At the HSE06 on r²SCAN geometries level, an In atom (neighbours O at 2.07, 2.12, 2.16, 2.51 and 2.55 Å; nearest metal In at 3.14 Å; 2.01 Å from the defect) with the most spin in its sphere at an O vacancy (charge +1; the missing O was bonded to 3 In; nearest metals In at 1.9 Å, In at 2.0 Å, In at 2.6 Å, Ga at 2.9 Å and In at 3.1 Å) in low-density a-InGaZnO4 (ρ = 5.53 g/cm³) (remark: a learned potential made the glass; this form is never the stable one in HSE06) shows a s-orbital spin population in the atom's PAW sphere of 0.090 electrons, a l = 1 projected spin population in the atom's PAW augmentation sphere of 0.066 electrons and a d-orbital spin population in the atom's PAW sphere of 0.006 electrons.